Computed values

Bi1 Na1 O6 Ti2 (space group R3) was studied in PBEsol, where its E_f equals -2.5 eV atom⁻¹.
MgZnBe2Se4 (space group I-4) was studied in SG4, where its E_f equals -0.8 eV atom⁻¹.
Within optB88-vdW, TiMoPd (space group P4/nmm) (remark: doubtful: it includes the strain energy of another functional's geometry) is found to have an E_f of -0.4 eV atom⁻¹.
In2 Rh1 (space group Fm-3m) was studied in rSCAN, where its E_f equals -0.4 eV atom⁻¹.
NaCaCO3F (space group P-6m2) was studied in r2SCAN, where its E_f equals -2.6 eV atom⁻¹.
Hf2VC (space group P63/mmc) was studied in PET-OMat-S (machine-learned potential), where its E_f equals -0.3 eV atom⁻¹.
Within r2SCAN, Cd1 Se4 Zn3 (space group P-43m) is found to have an E_f of -0.8 eV atom⁻¹.
Within r2SCAN, Al1 Mo4 N2 Si1 (space group P-6m2) is found to have an E_f of -0.2 eV atom⁻¹.
Sb4 Se1 Te5 (space group C2/m) was studied in HSE06, where its E_f equals -0.1 eV atom⁻¹.
Within PBEsol, ZrNbFe2 (space group P4/mmm) is found to have an E_f of -0.2 eV atom⁻¹.
Within LDA, Si5Ge3 (space group Cm) (remark: doubtful: it includes the strain energy of another functional's geometry) is found to have an E_f of 0.0 eV atom⁻¹.
Within PET-OMat-S (machine-learned potential), Ba1 Ge1 Si1 (space group P-6m2) is found to have an E_f of -0.4 eV atom⁻¹.
Sr4Br7Cl (space group P-43m) was studied in r2SCAN, where its E_f equals -2.6 eV atom⁻¹.
Within LDA, Ag1 Al6 Cu1 Ta4 (space group C2/m) (remark: doubtful: it includes the strain energy of another functional's geometry) is found to have an E_f of -0.2 eV atom⁻¹.
Cd1 S1 Se1 Te1 Zn2 (space group Cm) was studied in PBEsol, where its E_f equals -0.5 eV atom⁻¹.
Within r2SCAN+SOC, Ga2 Ti5 W1 (space group I4/mmm) is found to have an E_f of -0.3 eV atom⁻¹.
Within LDA, N1 Zr6 (space group P-31m) is found to have an E_f of -0.7 eV atom⁻¹.
Within LDA, Cs1 F1 I1 (space group I4/mmm) (remark: doubtful: it includes the strain energy of another functional's geometry) is found to have an E_f of -2.1 eV atom⁻¹.
Mg1 O5 Si1 Ti1 (space group Cc) was studied in r2SCAN, where its E_f equals -3.1 eV atom⁻¹.
Within LDA, Pt3ZrS5Te3 (space group P3m1) (remark: doubtful: it includes the strain energy of another functional's geometry) is found to have an E_f of -0.6 eV atom⁻¹.
Within r2SCAN, Be1 Mg1 Se2 (space group I-42d) is found to have an E_f of -1.2 eV atom⁻¹.
Al1 Na1 O4 V1 (space group I-4) was studied in HSE06, where its E_f equals -2.6 eV atom⁻¹.
TaRu2In (space group Fm-3m) was studied in LDA, where its E_f equals -0.3 eV atom⁻¹.
Te2AsPSe (space group C2/m) was studied in PBEsol (remark: doubtful: it includes the strain energy of another functional's geometry), where its E_f equals 0.0 eV atom⁻¹.
Within r2SCAN+SOC, Mo8 Nb1 Ta1 (space group Cmmm) is found to have an E_f of -0.1 eV atom⁻¹.
Au1 Ge2 Zr1 (space group P4/mmm) was studied in PBEsol, where its E_f equals -0.5 eV atom⁻¹.
Within LDA, Hf1 O6 V1 W1 (space group P2) (remark: doubtful: it includes the strain energy of another functional's geometry) is found to have an E_f of -2.5 eV atom⁻¹.
Y2RuTe (space group R-3m) was studied in LDA (remark: doubtful: it includes the strain energy of another functional's geometry), where its E_f equals -0.6 eV atom⁻¹.
La10 N1 P1 (space group P2/m) was studied in HSE06, where its E_f equals -0.5 eV atom⁻¹.
Within SevenNet-0 (machine-learned potential), Al7As4Sb3 (space group R3m) is found to have an E_f of -0.3 eV atom⁻¹.
Within SevenNet-0 (machine-learned potential), Cl3 I1 Pb1 Tl2 (space group Cm) is found to have an E_f of -1.1 eV atom⁻¹.
Within r2SCAN+rVV10, Cu5 Mn1 (space group Cmmm) is found to have an E_f of 0.0 eV atom⁻¹.